AlMgCu$_6$ in Fm$\bar{3}$m
functional: PBEsol
remark: without LO-TO splitting
maximum zone-center phonon frequency (no LO-TO splitting): 335 cm-1

GaCd$_2$AgTe$_4$ in I$\bar{4}$2m, biaxial ε$_∥$ = -0.5%, (001) plane
functional: HSE06
remark: without LO-TO splitting
maximum zone-center phonon frequency (no LO-TO splitting): 198 cm-1